Within DFT-HSE06, Ga on P's site in zinc-blende GaP [F-43m] (net spin 3 μB at charge +1 and 2 μB at charge 0) (remark: the spin is unsure) is found to have a generalised configuration coordinate offset ΔQ between the +1 and 0 charge states of 2.37 amu^½ Å and a max. atomic displacement, +1/0 of 0.10 Å.
Re substituting for Al in AlN (net spin 1 μB at charge -1 and 0 μB at charge -2, in a metastable form at charge -1) was studied in DFT-r2SCAN, where its generalised configuration coordinate offset ΔQ between the -1 and -2 charge states equals 3.11 amu^½ Å and its max. atomic displacement, -1/-2 equals 0.20 Å.
Within DD-r2SCAN, Sc substituting for Si adjacent to vanadium substituting for Si in 4H-SiC [P6_3mc] (on the quasi-cubic site of Si and the quasi-cubic site of Si, net spin 0 μB at charge 0 and 1 μB at charge -1, in a metastable form at charge 0) is found to have a generalised configuration coordinate offset ΔQ between the 0 and -1 charge states of 0.60 amu^½ Å and a max. atomic displacement, 0/-1 of 0.07 Å.
missing O atom near the interface of a GeO2 film on Ge(110) (5.2 Å into the amorphous GeO2 from interface 1, at a site bonded to 2 Ge) was studied in DFT-HSE06 (remark: one site in one model; one charge is only metastable; a charge may be bound only by the small cell; this method missed its lab check), where its mass-weighted structural difference between the equilibrium geometries in charge states 0 and -2 equals 12.2 amu^½ Å.
Within DD-r2SCAN, F substituting for O adjacent to an interstitial H atom in low quartz (SiO2) (net spin 0 μB at charge +2 and 1 μB at charge +1, in a metastable form at charge +1) (remark: one charge is never the lowest (negative U); the pair isn't bound at some charges) is found to have a generalised configuration coordinate offset ΔQ between the +2 and +1 charge states of 9.95 amu^½ Å and a max. atomic displacement, +2/+1 of 0.76 Å.
C substituting for Si adjacent to Hf substituting for Si in β-Si3N4 (net spin 0 μB at charge 0 and 1 μB at charge -1) was studied in DD-r2SCAN, where its generalised configuration coordinate offset ΔQ between the 0 and -1 charge states equals 1.62 amu^½ Å and its max. atomic displacement, 0/-1 equals 0.14 Å.
Within DFT-HSE06, missing O atom near the interface of a SiO2 film on Si(110) (2.4 Å into the amorphous SiO2 from interface 1, at a site bonded to 2 Si) (remark: one site in one model; one charge is only metastable; not converged with the cell's size; this method missed its lab check; includes rebonding) is found to have a mass-weighted structural difference between the equilibrium geometries in charge states +2 and 0 of 17.4 amu^½ Å.
Within DD-r2SCAN, Ca substituting for Y in cubic Y2O3 (on the Y site with 6 O neighbours at a mean 2.28 Å, net spin 2 μB at charge +1 and 1 μB at charge 0) (remark: the same atoms are lower as another defect) is found to have a generalised configuration coordinate offset ΔQ between the +1 and 0 charge states of 2.84 amu^½ Å and a max. atomic displacement, +1/0 of 0.16 Å.
C substituting for O adjacent to a vacancy on the O sublattice in β-Ga2O3 [C2/m] (on the O site with 3 Ga neighbours at a mean 1.91 Å and the O site with 4 Ga neighbours at a mean 2.01 Å, net spin 0 μB at charge +2 and 1 μB at charge +1, in a metastable form at charge +2) was studied in DFT-r2SCAN (remark: one charge is never the lowest (negative U)), where its generalised configuration coordinate offset ΔQ between the +2 and +1 charge states equals 1.74 amu^½ Å and its max. atomic displacement, +2/+1 equals 0.12 Å.
Sn substituting for Ti in anatase TiO2 [I4_1/amd] (net spin 1 μB at charge +1 and 0 μB at charge 0) was studied in DFT-HSE06, where its generalised configuration coordinate offset ΔQ between the +1 and 0 charge states equals 2.39 amu^½ Å and its max. atomic displacement, +1/0 equals 0.18 Å.
Pt substituting for Ti in antiferrodistortive SrTiO3 (net spin 0 μB at charge 0 and 1 μB at charge -1) was studied in DFT-r2SCAN (remark: one charge would lose its carrier to a band; depends on the cell's size; may include a distortion of the host itself), where its generalised configuration coordinate offset ΔQ between the 0 and -1 charge states equals 5.81 amu^½ Å and its max. atomic displacement, 0/-1 equals 0.33 Å.
interstitial O near the interface of HfSiO4 on Si(001) (0.5 Å into the Si from interface 2, the lower (001) face of Si against HfSiO4, bonded to 3 Si at charge +2, bonded to 2 Si at charge -2) was studied in DFT-HSE06 (remark: one site in one model; one charge is only metastable; not converged with the cell's size; its depth differs with its charge; this method missed its lab check; includes rebonding), where its mass-weighted structural difference between the equilibrium geometries in charge states +2 and 0 equals 23.5 amu^½ Å.